Computed values

formula & method & ΔE vs. initial structure [eV] \\
\hline
Si: silicon with 1 Al, 1 Si and 1 H added, in charge state +2, structure 360b6c & r²SCAN & 0.45 \\